Simulation summary

r²SCAN+SOC gives the point defect $\mathrm{Va_{C}}^{×}$ (next to 6 Ta) in Ta$_5$W$_2$VC$_8$ [Cm, No. 8] (48-site supercell) a density of states within about 0.4 eV of the Fermi energy of 0.350 states/eV per atom.
HSE06 hybrid DFT gives the point defect $\mathrm{Au_{Zn}}$ (site 1 of 3) in SrZn$_{11}$ [I4$_1$/amd, No. 141] (site fraction 1/22) a density of states within about 0.4 eV of the Fermi energy of 0.186 states/eV per atom.
r2SCAN meta-GGA predicts that Pt$_2$NiAl$_3$ [P-4m2, No. 115] has a density of states within about 0.4 eV of the Fermi energy of 0.472 states/eV per atom.
LDA (VWN) gives the point defect $\mathrm{v_{In}}^{×}$ in Mg$_2$TiRh$_4$In [P4/mmm, No. 123] (32-site supercell) a density of states within about 0.4 eV of the Fermi energy of 0.419 states/eV per atom.
DFT (PBEsol) predicts that the point defect $\mathrm{I_{Te}}$ (4-fold site) in Sc$_3$Te$_4$ [P-1, No. 2] (site fraction 1/20) has a density of states within about 0.4 eV of the Fermi energy of 0.477 states/eV per atom.
HISS gives Ba6IrPt2 [R-3] a density of states within about 0.4 eV of the Fermi energy of 0.548 states/eV per atom.
DFT (PBEsol) gives the point defect $\mathrm{Ni_{Au}}^{×}$ in Ni$_3$AuO [Pm-3m, No. 221] (35-site supercell) a density of states within about 0.4 eV of the Fermi energy of 1.364 states/eV per atom, a spin polarization around the Fermi energy of -22.82 %, a total spin moment m$_s$ of the cell of 3.77 μB and a largest atomic spin magnetic moment of 0.739 μB.
r2SCAN meta-GGA predicts that Ru2NiCu [P4/mmm] has a density of states within about 0.4 eV of the Fermi energy of 1.176 states/eV per atom.
r2SCAN meta-GGA predicts that ordered Hf$_{0.25}$Ti$_{0.75}$MoN [I4mm, No. 107] has a density of states within about 0.4 eV of the Fermi energy of 0.499 states/eV per atom, a polycrystalline shear modulus in the Voigt-Reuss-Hill approximation of 143.1 GPa, an E$_{Hill}$ of 363.1 GPa, an excess enthalpy over a mechanical mixture of P4/nmm HfMoN and P4/nmm TiMoN of 16.18 meV atom⁻¹, a Poisson's ratio (Voigt–Reuss–Hill average) of 0.269 and a longitudinal sound velocity v$_l$ (polycrystalline) of 7.232 km s⁻¹.
revTPSS gives a neutral N interstitial in La3PSe2 [P-3m1] (24-atom cell) a density of states within about 0.4 eV of the Fermi energy of 0.326 states/eV per atom.
vdW-DF-cx gives Pd3In [Pm-3m] a density of states within about 0.4 eV of the Fermi energy of 0.742 states/eV per atom.
vdW-DF-cx predicts that Hg substituting for Zn (site 1 of 4) in IrCuZn6 [Pmm2] (1 in 24) has a density of states within about 0.4 eV of the Fermi energy of 0.293 states/eV per atom.
r2SCAN meta-GGA predicts that a neutral Ti vacancy (site 5 of 5) in Ti5NbCN5 [P3m1] (48-atom cell) has a density of states within about 0.4 eV of the Fermi energy of 0.341 states/eV per atom.
DFT-LDA predicts that ordered Sn$_{0.1}$Si$_{0.4}$Ge$_{0.5}$ [R3m, No. 160] has a density of states within about 0.4 eV of the Fermi energy of 0.071 states/eV per atom.
OFR2 gives the point defect $\mathrm{v_{Ag}}^{×}$ in SrAgAl$_6$ [P4/mmm, No. 123] (32-site supercell) a density of states within about 0.4 eV of the Fermi energy of 0.295 states/eV per atom.
r2SCAN meta-GGA predicts that In substituting for Sn in AuCu4Sn [F-43m] (1 in 4) has a density of states within about 0.4 eV of the Fermi energy of 0.357 states/eV per atom.
DFT (PBEsol) predicts that the point defect $\mathrm{v_{C}}^{×}$ (site 3 of 4) in Ta$_6$WC$_7$ [C2/m, No. 12] (56-site supercell) has a density of states within about 0.4 eV of the Fermi energy of 0.344 states/eV per atom.
HSE06 hybrid DFT gives Mn substituting for Cu in Ti2Pt2NiCuAl2 [P-4m2] (1 in 4) a density of states within about 0.4 eV of the Fermi energy of 0.350 states/eV per atom.
DFT (PBEsol) predicts that the point defect $\mathrm{v_{Ge}}^{×}$ in HfCoGe [P4/nmm, No. 129] (24-site supercell) has a density of states within about 0.4 eV of the Fermi energy of 0.727 states/eV per atom.
r²SCAN-L predicts that the point defect $\mathrm{v_{Cr}}^{×}$ in CrIr$_3$ [P6$_3$/mmc, No. 194] (24-site supercell) has a density of states within about 0.4 eV of the Fermi energy of 0.838 states/eV per atom, a spin polarization around the Fermi energy of 11.35 % and a largest atomic spin magnetic moment of 1.122 μB.
BEEF-vdW predicts that Al substituting for In in BaCu2InS4 [I-42m] (1 in 4) has a density of states within about 0.4 eV of the Fermi energy of 0.372 states/eV per atom.
rMS-RPBEl gives ordered In$_2$S$_{0.5}$SeTe$_{1.5}$ [Cm, No. 8] a density of states within about 0.4 eV of the Fermi energy of 0.148 states/eV per atom.
DFT-LDA gives Rh3Zn [R-3m] a density of states within about 0.4 eV of the Fermi energy of 1.199 states/eV per atom.
DFT (PBEsol) gives the point defect $\mathrm{Sn_{Al}}$ (next to 2 Ag and 10 Al) in AgAl$_7$ [Fm-3m, No. 225] (site fraction 1/28) a density of states within about 0.4 eV of the Fermi energy of 0.355 states/eV per atom.